Simulation summary

| Crystal | Symmetry | Case | Method | Remark | Result |
|---|---|---|---|---|---|
| bare β-Si3N4(0001) | - | C atom (bonded to 3 H and Si; one of 3 alike) of intact adsorbed SiMe3(NMe2), coverage 0.67 per nm² | PBEsol ΔSCF on r2SCAN+rVV10 geometries | its lab check passed, but had no case like this; the surface is metastable, as it has a lower form; at best metastable, as a reacted form is lower | C 1s BE (vs. E_vac of the adsorbate-free surface, one-point calibration to experiment) 290.15 eV |
| transition state of the gas-phase reaction Ru(C2H5)Cp(CO)2 + cyclo[NHSiH2NHSiH2] → Ru(cyclo[NSiH2NHSiH2])Cp(CO)2 + C2H6 | - | singlet path; second reactant: a molecular model of a silazane ring of two Si; surface modeled: silicon nitride | ωB97X-D3(BJ) | - | Ru-C distance (breaking bond) 2.29 angstrom; Ru-C Mayer bond order (breaking bond) 0.58; H-N distance (breaking bond) 1.43 angstrom; H-N Mayer bond order (breaking bond) 0.23; r_Ru–N (forming bond) 2.11 angstrom; Mayer bond index for the forming Ru-N bond 0.39 |
| clean surface of InGaZnO4 in the amorphous phase | - | surface Zn atom (bonded to 3 O, and to N of the adsorbate; 1.7 Å below the adsorbate-free surface's top heavy atom) beside intact adsorbed N2O, surface concentration Γ = 0.86 nm⁻² | HSE06 ΔSCF on r2SCAN+rVV10 geometries | its lab check passed, but had no case like this; one small patch, and a learned potential made the glass | Zn 2p3/2 chemical shift referenced to the substrate's own Zn 2p3/2 line 0.72 eV |
| bond scission of adsorbed Al(CH3)I that gives Al(CH3)* and I* on molybdenum (110) | - | - | optB88-vdW//rev-vdW-DF2 | this method puts whole depositions too far uphill; an adsorbate has partly split; a pose with a barely broken bond is lower | ΔE of reaction with adsorbates at infinite separation -0.31 eV |
| bcc Mo(110) / 4 atomic planes of bcc Ta(110) / fcc Cu(111) junction | - | stacking sequence from the bottom, 7:7:9 surface-cell match, coherency strain at most 3.9%, relative azimuthal rotation of close-packed rows between neighbours 0° then 6° | DFT (r2SCAN) | an idealized interface | interlayer distance between Ta and the upper Cu 2.31 angstrom; smallest Ta–Cu nearest-neighbor distance at the interface with the upper Cu 2.69 angstrom |
| (10-10) surface of AlN with one OH group bonded to each outermost aluminum and one hydrogen atom to each outermost nitrogen | - | band of the antisymmetric Al-N stretch of NH bonded to three Al (mixed with the skeletal bend at NH bonded to three Al; skeletal bend at Al bonded to three N and O; 9 modes per cell), supercell cross-section 0.9 nm² | DFT-PBEsol | - | average length of the stretching bonds 1.893 angstrom |
| wurtzite GaN co-doped with Mg (6.25% of cation sites) and Mo (2.08% of cation sites) | - | cell and ions relaxed to zero stress, one Ga44Mg3MoN48 SQS cell, single ferroelectric domain | DFT (LDA) | the same calculation in r2SCAN+rVV10 missed its lab check | piezoelectric coefficient d33 3.4 pm/V; piezoelectric coefficient d31 -1.7 pm/V; piezoelectric coefficient d15 -3.4 pm/V; substrate-clamped piezoelectric response d33,f along c 2.48 pm/V |
| scandium trialuminide | Pm-3m | free-standing 1.55 nm diameter [110] nanowire, 64 atoms per unit cell, composition Al48Sc16 | RPBE on rescaled r2SCAN geometries | - | g(EF), electronic density of states per atom at the Fermi level 0.490 states/(eV atom) |
| amorphous 1:3:6 indium-gallium-zinc oxide | - | O atom (neighbours Zn at 1.92 Å (which has 4 O), Zn at 2.00 Å (5 O), In at 2.02 Å (4 O); 2.41 Å from the defect) at an O vacancy holding one H (charge -1; as H on metal; the missing O was bonded to 1 Ga and 2 Zn; nearest metals Ga at 1.5 Å, Zn at 1.7 Å, Zn at 1.8 Å, Zn at 2.7 Å and Ga at 3.3 Å) | HSE06 ΔSCF on r2SCAN geometries | not checked against measurements; a learned potential made the glass; metals trap two of the electrons, and in HSE06 such forms are almost never as stable as charge +1; without the cell's charged background, about 0.2 eV higher per unit of positive charge | O 1s BE shift vs. mean O BE of the defect-free film -0.68 eV |
| isolated neutral As–Pd atom pair | - | lowest electronic state found, unrestricted calculation | scalar-relativistic MP2 | unlike r2SCAN's | Nα − Nβ at R = 1.4 Å 1; Nα − Nβ at R = 1.5 Å 1; Nα − Nβ at R = 2 Å 1; Nα − Nβ at R = 2.2 Å 1 |
| B–O bond cleavage in B(OH)F-OSi(OH)3 (a borosilicate glass cluster model) by HF2⁻ in aqueous solution | - | 3 additional explicit water molecules, 1 M etchant, associative mechanism | r2SCAN-D4/SMD//B3LYP-D4 | this method missed its lab check | Gibbs free energy barrier at 25 °C (largest rise from the reactants or any preceding minimum) 52.7 kJ/mol; log10 k (Eyring, per bond, k in s⁻¹, 25 °C, 1 M etchant) 3.6 |
| free-standing (11-20) film of 8 cation layers cut from hexagonal (P-3m1) La2O3 | - | bare slab, Miller indices for a 3.9 × 3.9 × 6.1 Å cell | one-shot HSE06 on r2SCAN+rVV10 orbitals and geometries | not checked against measurements; the k-mesh can miss a band edge | energy from the valence band maximum to the vacuum level (average of both surfaces) 4.80 eV; average electron affinity (EA) of the top and bottom surfaces 0.85 eV; theoretical band gap (counting any surface states) 3.95 eV |
| alpha-quartz silicon(IV) oxide | P3221 | C interstitial defect (C_i), charge +1, spin 1/2, about C1 symmetry, nucleus: Si with 3 O at 1.58 to 1.59 Å and 1 C at 2.00 Å, 2.64 Å from the atom with the most spin | PBEsol on HSE06 geometries | a lower, rearranged state exists; the isotropic part lacks core polarization | ²⁹Si a_iso -165 MHz; A_dip(²⁹Si) (A∥ = A_iso + 2A_dip) -13.8 MHz |
| amorphous HfO2 film surface with an areal OH density of 6.7/nm² | - | reaction [C4H9O3P]H* + Hf(NEtMe)4 → [C4H9O3P]Hf(NEtMe)3* + HNEtMe (Hf(NEtMe)4 = tetrakis(ethylmethylamido)hafnium) at a full inhibitor layer of butylphosphonic acid (bound by BuPO3H2 + OH* → PC4H10O3* + H2O; 3.3 per nm²), less one molecule per cell,, in-plane cell area 1.19 nm², pressure of the gas 10 Pa | transition-state theory on r2SCAN+rVV10 | not checked against measurements; an unconfirmed saddle; one patch of a glass that a learned potential made; other bonds change too; with estimated vibrations | log10(k_−1/s⁻¹) for the reverse step at 250 °C 9.0 |
| wurtzite beryllium monoxide | - | F interstitial defect (F_i) | hybrid DFT (HSE06) | a lower state may be missing; the host's gap may be too narrow; this method missed its lab check | (1+/1−) charge transition level above the VBM 3.30 eV; (1+/1−) charge transition level below the CBM 6.26 eV |
| SiF3-N(SiH3)2 (silicon nitride cluster model) + H3PO4 in water at the first intermediate of Si-N cleavage | - | 3 further explicit waters, etchant at 1 mol/L, associative path; at this point: adduct | ωB97M-V/SMD//B3LYP-D4 | - | Si–N(leaving group) Wiberg bond index 0.76; intrinsic atomic orbital (IAO) charge on the Si center 1.95 e; intrinsic atomic orbital (IAO) charge of the departing nitrogen -1.33 e; Si–O Wiberg index for the newly created bond 0.61 |
| rutile titanium(IV) oxide | P42/mnm | H interstitial defect (H_i), charge 0, spin 1/2, about C1 symmetry, nucleus: O with 3 Ti at 1.88 to 1.98 Å, 1.98 Å from the atom with the most spin | r2SCAN on HSE06 geometries | - | nuclear quadrupole coupling constant of ¹⁷O 1.07 MHz; net spin within the atom's Voronoi cell 0.014 electrons |
| amorphous 1:3:2 indium-gallium-zinc oxide | - | Zn atom (bonded to 4 O; 3.35 Å from the defect) at interstitial H (charge -1; as a hydroxyl; nearest metals Zn at 2.6 Å, In at 2.6 Å, In at 2.7 Å, Ga at 3.0 Å and Ga at 3.1 Å) | DFT (r2SCAN) | such values missed their lab check; a learned potential made the glass; metals trap two of the electrons, and in HSE06 such forms are almost never as stable as charge +1 | zinc-67 quadrupolar coupling C_Q 25.0 MHz; EFG asymmetry parameter η 0.26 |
| polar orthorhombic zirconium(IV) oxide | - | Re-for-Zr substitution (Re_Zr), atoms exchanged with reservoirs of the pure elements | rev-vdW-DF2 with HSE06 band edges | not checked against measurements | midgap formation energy 7.35 eV; defect charge state q (EF at midgap) 1 e |
| clean copper (111) surface | - | reaction Hf(NEtMe)4 → Hf(NEtMe)3* + NEtMe* (Hf(NEtMe)4 = tetrakis(ethylmethylamido)hafnium) at a full inhibitor layer of 3-hexyne (bound by hexyne → C6H9* + ½ H2; 2.7 per nm²), less one molecule per cell,, simulation cell cross-section 1.48 nm² | rev-vdW-DF2//r2SCAN+rVV10 | not checked against measurements; the inhibitors move aside, over an unknown barrier | apparent barrier (transition state vs. separated reactants) 1.40 eV; ΔE‡ (from the adsorbed state) 2.30 eV; TS energy on the inhibited surface relative to that on the uninhibited surface, each at its best site 2.26 eV; reaction energy to the adsorbed products, relative to the separated reactants 0.70 eV |
| Rh | Fm-3m | free-standing 1.76 nm thick (111) film, 8 atomic layers, with 8 O atoms/nm² adsorbed in an ordered layer on the top face, 300 K, current along [10-1] | PBEsol on rescaled r2SCAN geometries | not checked against measurements; functionals differ widely on its moments | ballistic conductance per unit width for a Fermi level shift of -0.2 eV 36.8 G₀/nm; ballistic conductance per unit width for a Fermi level shift of -0.1 eV 35.9 G₀/nm; ballistic conductance per unit width for a Fermi level shift of +0.1 eV 34.0 G₀/nm; ballistic conductance per unit width for a Fermi level shift of +0.2 eV 32.8 G₀/nm |
| gaseous RhCp(NMe3)⁻ | - | doublet, anion of: (cyclopentadienyl)(trimethylamine)rhodium | PBE0-D3(BJ)//ωB97X-D3(BJ) | a ground state's spin is unsure; the ion is at best metastable | electronic energy of the S = 3/2 state relative to the S = 1/2 state 0.24 eV |
| O(Hf)2 dangling-bond defect near the a-HfO2/ML-WSe2 interface | - | 1.5 Å into the amorphous HfO2 from interface 1, total charge 0, reaction: O-H + H′2 → O-H′ + HH′ | r2SCAN+rVV10 | one path at one site in one model; not checked against measurements | forward barrier height 3.71 eV; energy of the transition state relative to the final state 3.64 eV; energy change of the reaction (products minus reactants) 0.08 eV |
| amorphous 2:1:3 indium-gallium-zinc oxide | - | Zn atom (bonded to 4 O; 3.88 Å from the defect) at an O vacancy holding one H (charge +1; as H on metal; the missing O was bonded to 1 In, 1 Ga and 2 Zn; nearest metals Ga at 1.8 Å, Zn at 2.0 Å, Zn at 2.4 Å, In at 2.6 Å and Zn at 3.5 Å) | DFT (r2SCAN) | such values missed their lab check; a learned potential made the glass | zinc-67 quadrupolar coupling C_Q 29.6 MHz; EFG asymmetry parameter η 0.47 |